First-principles data

[r²SCAN] Pd₂Si (P-62m), K_Si, energetically preferred site among the inequivalent ones: K Bader charge = 0.64 e, local magnetic moment on K = 0 μB, trace of the relaxation volume tensor = 22.0 Å³, minimum K-Pd distance = 2.77 angstrom, minimum K-Si distance = 3.30 angstrom